DFT results

The band of the antisymmetric C-H stretch of CH3 bonded to Si (6 modes per cell) at the reacting site after the step O-H* + SiMe3(NMe2) → O-SiMe3* + HNMe2 on amorphous Al$_{2}$O$_{3}$ slab bearing 7.2 OH per square nanometer of surface (1.1 nm² cell) was studied in rev-vdW-DF2 (remark: such values missed their lab check in r2SCAN+rVV10; one small patch, and a learned potential made the glass; the product may have lower forms), where its ω$_{harm}$ (intensity-weighted mean) equals 3004 cm⁻¹.
The band of the rock of SiH3 bonded to C (mixed with the motion of the slab's own bonds; the higher in wavenumber of 2 such; one mode per cell) at the reacting site after the step SiH4(g) → SiH3* + H* (at two bonded surface atoms (bare Si and bare C)) on H-terminated 4H-SiC(11$\bar{2}$0) (apart from the reaction site) (1.1 nm² cell) was studied in DFT-PBEsol (remark: the product may have lower forms), where its harmonic vibrational frequency equals 616 cm⁻¹.
The band of the antisymmetric N-C stretch of CH3 bonded to N (mixed with the rock of CH3 bonded to N; skeletal bend at HfH bonded to five C, N and O; one mode per cell) at the reacting site after the step O-Hf(C5H5)(NMe2)2* → O-HfH(C5H5)(NMe2)* + MeN=CH2 (earlier: HfCp(NMe2)3 binds at O-H and loses NMe2 as HNMe2) on α-cristobalite SiO2(101) with 4.9 single silanols per nm² (1.6 nm² cell) was studied in r2SCAN+rVV10 (remark: such values missed their lab check in r2SCAN+rVV10; the product may have lower forms), where its harmonic vibrational frequency equals 1181 cm⁻¹.
Within DFT-r2SCAN, C on O's site next to S on O's site in monoclinic HfO2 (space group P21/c) (charge +4, at a 3-fold site of O, C1 symmetry, local vibrational mode: the highest of 3, mainly a stretch of O-C) (remark: its lab check passed, but had no case like this) is found to have a harmonic frequency of 1321 cm⁻¹, an ω$_{harm}$ (¹²C → ¹³C at the defect's C) of 1289 cm⁻¹ and an ω$_{harm}$ (¹⁶O→¹⁸O, one O at 1.30 Å from defect C) of 1295 cm⁻¹.
Within rev-vdW-DF2, the band of the Ru-C stretch of CH bonded to two C and Ru (mixed with the motion of the slab's own bonds; Ru-Si stretch of Si bonded to Ru and four Si; the lower in wavenumber of 2 such; one mode per cell) at the reacting site after the step Si-H* + RuCp2 → Si-Ru(C5H5)* + CpH on H/Si(100)-(2×1) at 1 ML coverage (one H on each dimerized Si) (1.2 nm² cell) (remark: the product may have lower forms; less sure, as it couples to atoms that were held) is found to have a harmonic vibrational frequency of 334 cm⁻¹.
Within r2SCAN+rVV10, a gain peak (mostly the C-H stretch of CH3 bonded to N) in the infrared difference spectrum (after less before, reacting groups only, field normal to the surface, 20 cm-1 line width) of the step Hf(NEtMe)4 → Hf(NEtMe)3* + NEtMe* on bare (0001)-oriented β-Si$_{3}$N$_{4}$ surface (1.5 nm² cell) (remark: such values missed their lab check in r2SCAN+rVV10; the product may have lower forms) is found to have a harmonic vibrational frequency of 2664 cm⁻¹.
Within DFT-PBEsol, the band of the bend of OH bonded to two Zr (the higher in wavenumber of 2 such; 4 modes per cell) at the reacting site before the step O-H* + MoO2Cl2 → O-MoO2Cl* + HCl on OH-terminated monoclinic ZrO$_{2}$($\bar{1}$11) (4.5 bridging OH nm⁻²) (1.3 nm² cell) (remark: such values missed their lab check in r2SCAN+rVV10) is found to have an ω$_{harm}$ (intensity-weighted mean) of 761 cm⁻¹.
A substitutional Sn atom next to a substitutional B atom in diamond-cubic Ge (space group Fd$\bar{3}$m) (at the measured lattice, charge -1, C3v symmetry, local vibrational mode: the 2nd highest of 2, mainly a stretch of Sn-B) was studied in DFT-PBEsol, where its harmonic frequency calculated in the 64-atom host supercell with one k-point equals 501 cm⁻¹.
Within DFT-PBEsol, the band of the C-H stretch of CH3 bonded to three Ru (one mode per cell) at the reacting site before the step Me* + H* → CH4 (earlier: CH4 dissociates at a bond to H) on uncovered (0001) face of ruthenium (1.0 nm² cell) (remark: such values missed their lab check in r2SCAN+rVV10) is found to have a harmonic vibrational frequency of 2848 cm⁻¹.